Task: estimate the r2SCAN result for Zn substituting for Ni in amorphous Ni$_{50}$Zr$_{50}$ (site average) (remark: this method missed its lab check; a learned potential made the glass; only 1 site gave a value; sites were chosen for an easy hop of the host's atom).
Answer: E$_{a}$(vacancy hop) − E$_{a}$(Ni self-hop), from barrier difference minus vacancy binding -0.05 eV

Q: What does r2SCAN give for Au on Ni's site in amorphous Ni50Ta50 (mean over sites) (remark: this method missed its lab check; a learned potential made the glass; only 2 sites gave a value; sites were chosen for an easy hop of the host's atom)?
A: The E$_{a}$(vacancy hop) − E$_{a}$(Ni self-hop), from barrier difference minus vacancy binding is -0.22 eV.